DFT results

With MACE-MPA-0 (machine-learned potential), we obtain for Sr$_2$TiRuO$_6$ [I4/m, tetragonal] (remark: doubtful: the cell and its end members may not have kept one structure) an energy of mixing from SrRuO3 and SrTiO3 in the I4/mcm structure of -11.45 meV/atom.